{"formula": "4H-SiC", "sg": "P63mc", "case": "Ta on Si's site, 4H polytype, charge -1, spin 1, on the quasi-cubic site of Si, about C3v symmetry, nucleus: Si with 4 C at 1.83 to 1.90 Å, 3.14 Å from the atom with the most spin, mean of 6 alike", "xc": "PBEsol on HSE06 geometries", "net spin on the atom (in its Voronoi cell) [electrons]": 0.023}
{"formula": "diamond cubic Si", "sg": "Fd-3m", "case": "Pt on Si's site next to Sn on Si's site, charge +1, spin 1/2, about Cs symmetry, nucleus: Pt with 3 Si at 2.34 to 2.35 Å and 1 Sn at 2.59 Å, part of the defect, 2.35 Å from the atom with the most spin", "xc": "r2SCAN on HSE06 geometries", "net spin on the atom (in its Voronoi cell) [electrons]": 0.174}
{"formula": "monoclinic HfO₂", "case": "H-Sr pair (Hᵢ–Sr_Hf), charge 0, spin 1/2, about C1 symmetry, nucleus: Hf with 7 O at 2.04 to 2.23 Å, 3.06 Å from the atom with the most spin", "xc": "r2SCAN on HSE06 geometries", "remark": "this charge is never the stable one", "net spin on the atom (in its Voronoi cell) [electrons]": -0.004}
{"formula": "Ge", "case": "vanadium interstitial defect, at the measured lattice, charge +1, spin 2, about Td symmetry, nucleus: Ge with 4 Ge at 2.43 to 2.45 Å, 5.01 Å from the atom with the most spin, mean of 4 alike", "xc": "PBEsol on HSE06 geometries", "remark": "not a gapped ground state in this method", "net spin on the atom (in its Voronoi cell) [electrons]": 0.018}
{"formula": "aluminum nitride (AlN)", "case": "Zr-Ge pair (Zr_Al–Ge_Al), charge +1, spin 1/2, about Cs symmetry, nucleus: Zr with 5 N at 2.04 to 2.71 Å, part of the defect and with the most spin", "xc": "DD-PBE0 on HSE06 geometries", "remark": "this charge is never the stable one", "net spin on the atom (in its Voronoi cell) [electrons]": 0.602}
{"formula": "HfZrO4", "sg": "Pc", "case": "F on O's site next to W on Hf's site, polar orthorhombic phase, Hf and Zr in alternate (001) planes, charge -1, spin 1, on the O site with 2 Hf and 1 Zr at a mean 2.11 Å, about C1 symmetry, nucleus: Zr with 7 O at 2.07 to 2.34 Å and 1 W at 2.81 Å, 2.81 Å from the atom with the most spin", "xc": "DD-PBE0 on HSE06 geometries", "net spin on the atom (in its Voronoi cell) [electrons]": -0.084}
{"formula": "alpha-Al₂O₃", "sg": "R-3c", "case": "La-Ca pair (La_Al–Ca_Al), charge 0, spin 1/2, about C1 symmetry, nucleus: La with 10 O at 2.14 to 2.99 Å, part of the defect, 4.09 Å from the atom with the most spin", "xc": "r2SCAN on HSE06 geometries", "net spin on the atom (in its Voronoi cell) [electrons]": 0.038}
{"formula": "gallium arsenide (GaAs)", "case": "S-Ga pair (S_As–Ga_As), charge +1, spin 1, about Cs symmetry, nucleus: Ga with 4 Ga at 2.39 to 2.52 Å, part of the defect and with the most spin", "xc": "r2SCAN on HSE06 geometries", "remark": "the ground state is unsure", "net spin on the atom (in its Voronoi cell) [electrons]": 0.449}
{"formula": "m-O₂Zr", "case": "F-F pair (F_O–F_O), charge +1, spin 1/2, on the O site with 3 Zr at a mean 2.09 Å and the O site with 3 Zr at a mean 2.09 Å, about C1 symmetry, nucleus: Zr with 7 O at 2.07 to 2.30 Å, 3.33 Å from the atom with the most spin", "xc": "r2SCAN on HSE06 geometries", "net spin on the atom (in its Voronoi cell) [electrons]": 0.049}
{"formula": "HfSiO4", "sg": "I41/amd", "case": "P on Si's site next to Y on Hf's site, charge -1, spin 1/2, about C1 symmetry, nucleus: Hf with 8 O at 2.08 to 2.28 Å, 3.45 Å from the atom with the most spin", "xc": "hybrid DFT (HSE06)", "remark": "this charge is never the stable one", "net spin on the atom (in its Voronoi cell) [electrons]": 0.005, "net d spin on the atom (in its PAW sphere) [electrons]": 0.006}
{"formula": "Si2N2O", "sg": "Cmc21", "case": "vanadium (V, which isn't a vacancy) on Si's site, charge 0, spin 1/2, about C1 symmetry, nucleus: Si with 1 O at 1.62 Å and 3 N at 1.70 to 1.73 Å, 3.01 Å from the atom with the most spin", "xc": "r2SCAN on HSE06 geometries", "net spin on the atom (in its Voronoi cell) [electrons]": 0.004}
{"formula": "wurtzite GaN", "sg": "P63mc", "case": "Fe on Ga's site next to P on N's site, charge -1, spin 2, about Cs symmetry, nucleus: P with 3 Ga at 2.20 Å and 1 Fe at 2.25 Å, part of the defect, 2.25 Å from the atom with the most spin", "xc": "PBEsol on HSE06 geometries", "net spin on the atom (in its Voronoi cell) [electrons]": 0.100}
{"formula": "rutile O₂Sn", "case": "Ru-on-Sn substitution, charge 0, spin 1, about D2h symmetry, nucleus: Sn with 6 O at 2.05 to 2.10 Å, 3.7 Å from the atom with the most spin, mean of 4 alike", "xc": "PBEsol on HSE06 geometries", "net spin on the atom (in its Voronoi cell) [electrons]": 0.003}
{"formula": "monoclinic Ga₂O₃", "case": "Sn-Li pair (Sn_Ga–Li_Ga), charge +1, spin 1, on the Ga site with 4 O at a mean 1.84 Å and the Ga site with 6 O at a mean 2.00 Å, about Cs symmetry, nucleus: Sn with 6 O at 2.01 to 2.12 Å, part of the defect, 4.49 Å from the atom with the most spin", "xc": "r2SCAN on HSE06 geometries", "net spin on the atom (in its Voronoi cell) [electrons]": 0.000}
{"formula": "indium phosphide (InP)", "case": "vacancy-S pair (v_In–S_P), charge 0, spin 1, about Cs symmetry, nucleus: P with 3 In at 2.55 to 2.56 Å, with the most spin, mean of 2 alike", "xc": "DD-PBE0 on HSE06 geometries", "remark": "the ground state is unsure", "net spin on the atom (in its Voronoi cell) [electrons]": 0.706}
{"formula": "beta-N₄Si₃", "case": "Si-Si pair (Si_N–Si_N), charge -1, spin 1/2, on the N site with 3 Si at a mean 1.73 Å and the N site with 3 Si at a mean 1.73 Å, about C1 symmetry, nucleus: Si with 4 Si at 2.17 to 2.25 Å, part of the defect, 2.17 Å from the atom with the most spin", "xc": "PBEsol on HSE06 geometries", "remark": "this charge is never the stable one", "net spin on the atom (in its Voronoi cell) [electrons]": 0.036}
{"formula": "cubic diamond (C)", "case": "Ir on a lattice site, charge 0, spin 1/2, about C3v symmetry, nucleus: C with 4 C at 1.49 to 1.56 Å, 2.69 Å from the atom with the most spin, mean of 3 alike", "xc": "r2SCAN on HSE06 geometries", "net spin on the atom (in its Voronoi cell) [electrons]": 0.020}
{"formula": "zinc-blende Si₀.₅Ge₀.₅", "case": "Ir-on-Si substitution, an ordered alloy, charge 0, spin 1/2, about C3v symmetry, nucleus: Ge with 1 Ir at 2.39 Å and 3 Si at 2.39 Å, 2.39 Å from the atom with the most spin", "xc": "hybrid DFT (HSE06)", "net spin on the atom (in its Voronoi cell) [electrons]": 0.166, "net s spin on the atom (in its PAW sphere) [electrons]": 0.011, "net p spin on the atom (in its PAW sphere) [electrons]": 0.078, "net d spin on the atom (in its PAW sphere) [electrons]": -0.001}
{"formula": "rutile (O₂Ti)", "case": "Os-on-Ti substitution, charge +3, spin 1/2, about D2h symmetry, nucleus: Ti with 6 O at 1.85 to 2.07 Å, 3.07 Å from the atom with the most spin, mean of 2 alike", "xc": "DD-PBE0 on HSE06 geometries", "net spin on the atom (in its Voronoi cell) [electrons]": 0.013}
{"formula": "cubic O₃Y₂", "sg": "Ia-3", "case": "Hf-Ca pair (Hf_Y–Ca_Y), charge -1, spin 1/2, on the Y site with 6 O at a mean 2.28 Å and the Y site with 6 O at a mean 2.28 Å, about C1 symmetry, nucleus: Y with 6 O at 2.24 to 2.39 Å, 3.8 Å from the atom with the most spin", "xc": "DD-PBE0 on HSE06 geometries", "net spin on the atom (in its Voronoi cell) [electrons]": 0.128}
{"formula": "h-BN", "sg": "P6₃/mmc", "case": "Si-B pair (Si_B–B_N), at the measured lattice, charge 0, spin 1/2, about Cs symmetry, nucleus: Si with 2 N at 1.66 Å and 1 B at 1.76 Å, part of the defect, 1.76 Å from the atom with the most spin", "xc": "PBEsol on HSE06 geometries", "net spin on the atom (in its Voronoi cell) [electrons]": 0.108}
{"formula": "InGaZnO4", "sg": "P2/m", "case": "W on In's site next to a vacancy of Ga, Ga and Zn ordered in rows, charge -1, spin 1/2, on the In site with 6 O at a mean 2.19 Å, about C1 symmetry, nucleus: O with 1 W at 2.00 Å, 1 Ga at 2.09 Å and 2 In at 2.27 to 2.31 Å, 2.0 Å from the atom with the most spin", "xc": "r2SCAN on HSE06 geometries", "remark": "sensitive to the k-mesh", "net spin on the atom (in its Voronoi cell) [electrons]": 0.046}